formula; space group; case; functional; result
CoCuGaSb; Pmc21; (001) plane strained biaxially by -2%; PBEsol; "longest distance from Ga to its first shell of neighbours 2.612 Å; strain normal to the (001) plane 2.821 %"
AlAsGa2Sb2; Imm2; (001) plane strained biaxially by -3%; r2SCAN; "longest distance from Ga to its first shell of neighbours 2.604 Å; strain normal to the (001) plane 2.669 %"
ordered In0.75Ga0.25Te0.25Se0.75; Pm; (001) plane strained biaxially by -2.25%; r2SCAN+D3(BJ); "longest distance from Ga to its first shell of neighbours 2.628 Å; strain normal to the (001) plane 1.620 %"
ordered Ga0.75Al0.25As; Pmm2; (100) plane strained biaxially by -1%; PBEsol; "longest distance from Ga to its first shell of neighbours 2.448 Å; strain normal to the (100) plane 0.601 %"
Ga2LaNi; Cmmm; uniaxial strain ε = +3.6% along [010]; PBE; "longest distance from Ga to its first shell of neighbours 2.596 Å; mean transverse strain -0.965 %"
gallium (Ga); Cmce; uniaxial strain ε = -2.4% along [010]; PBEsol; "longest distance from Ga to its first shell of neighbours 2.778 Å; mean transverse strain 0.725 %"
Al2Ga3InN6; Cm; (001) plane strained biaxially by +2%; r2SCAN; "longest distance from Ga to its first shell of neighbours 2.027 Å; strain normal to the (001) plane -1.121 %"
AsGa7P6; Imm2; uniaxial strain ε = -1% along [100]; PBE; "longest distance from Ga to its first shell of neighbours 2.469 Å; mean transverse strain 0.211 %"
ordered HfGa0.5Al0.5; Cmmm; (010) plane strained biaxially by +1%; PBE; "longest distance from Ga to its first shell of neighbours 3.044 Å; strain normal to the (010) plane -1.111 %"
Al2GaPtRu2; Cmmm; -; PBE; longest distance from Ga to its first shell of neighbours 2.629 Å
ordered In0.25Ga0.75N; Cm; (100) plane strained biaxially by +1.5%; PBEsol; "longest distance from Ga to its first shell of neighbours 2.038 Å; strain normal to the (100) plane -0.853 %"
ordered Ga0.2Al0.8P; Imm2; uniaxial strain ε = +0.5% along [010]; r2SCAN; longest distance from Ga to its first shell of neighbours 2.372 Å
lithium tetrachlorogallate (LiGaCl4); C2/m; uniaxial strain ε = -1.5% along [010]; PBE+D3(BJ); "longest distance from Ga to its first shell of neighbours 2.446 Å; mean transverse strain 0.347 %"
ordered Ga0.125Al0.875N; Pmm2; uniaxial strain ε = +1.5% along [001]; PBEsol; "longest distance from Ga to its first shell of neighbours 1.949 Å; mean transverse strain -0.519 %"
ordered In0.2Ga0.4Al0.4As; Cm; (001) plane strained biaxially by -2%; r2SCAN; "longest distance from Ga to its first shell of neighbours 2.456 Å; strain normal to the (001) plane 1.538 %"
ordered In0.75Ga0.25P0.5As0.5; Cm; (001) plane strained biaxially by -2%; PBE; "longest distance from Ga to its first shell of neighbours 2.465 Å; strain normal to the (001) plane 1.673 %"
Co2Cu2AlGaAs2; Pm; +2.4% biaxial strain in the (100) plane; PBE; "longest distance from Ga to its first shell of neighbours 2.889 Å; strain normal to the (100) plane -2.936 %"
ordered Ga0.75Al0.25N; Pm; (001) plane strained biaxially by -0.75%; PBEsol; "longest distance from Ga to its first shell of neighbours 1.955 Å; strain normal to the (001) plane 0.490 %"
BeGa2O4; P21/m; (001) plane strained biaxially by +1.2%; PBE; "longest distance from Ga to its first shell of neighbours 1.907 Å; strain normal to the (001) plane -1.195 %"
AlGa4InP6; Cm; (100) plane strained biaxially by +0.5%; PBEsol; "longest distance from Ga to its first shell of neighbours 2.388 Å; strain normal to the (100) plane -0.305 %"
ordered In0.5Ga1.5NAs; Pm; (001) plane strained biaxially by +2.25%; PBEsol; "longest distance from Ga to its first shell of neighbours 2.082 Å; strain normal to the (001) plane -1.799 %"
ordered TiGa0.5Al0.5; Cmmm; (100) plane strained biaxially by +0.75%; PBEsol; "longest distance from Ga to its first shell of neighbours 2.820 Å; strain normal to the (100) plane -0.529 %"
ordered Ga0.5Al0.5Sb; Pm; uniaxial strain ε = +1.6% along [010]; PBEsol; "longest distance from Ga to its first shell of neighbours 2.673 Å; mean transverse strain -0.410 %"
Ni2ZnGa; Pmm2; -0.75% uniaxial strain along [001]; PBE; "longest distance from Ga to its first shell of neighbours 3.037 Å; mean transverse strain 0.404 %"
Ga3As2Sb; Imm2; +1.5% biaxial strain in the (001) plane; PBEsol; "longest distance from Ga to its first shell of neighbours 2.652 Å; strain normal to the (001) plane -1.364 %"
BiGaIn2Sb2; Imm2; -; PBEsol; longest distance from Ga to its first shell of neighbours 2.752 Å
Ga2S2Se; Imm2; -; PBE; longest distance from Ga to its first shell of neighbours 2.371 Å
ordered Ga1.5Al0.5O3; Cm; uniaxial strain ε = -2% along [010]; PBEsol; "longest distance from Ga to its first shell of neighbours 2.046 Å; mean transverse strain 0.514 %"
Au3Ga3Hf2; Amm2; uniaxial strain ε = -1.6% along [001]; PBEsol; "longest distance from Ga to its first shell of neighbours 3.188 Å; mean transverse strain 0.657 %"
α-Ga4GeO8; -; (010) plane strained biaxially by +2%; PBEsol; "longest distance from Ga to its first shell of neighbours 2.138 Å; strain normal to the (010) plane -1.168 %"
Rh5Ga2As; Pbam; +1.5% biaxial strain in the (100) plane; PBEsol; "longest distance from Ga to its first shell of neighbours 2.895 Å; strain normal to the (100) plane -1.746 %"
Ga5InN6; Cm; uniaxial strain ε = +1% along [100]; PBEsol; "longest distance from Ga to its first shell of neighbours 1.993 Å; mean transverse strain -0.282 %"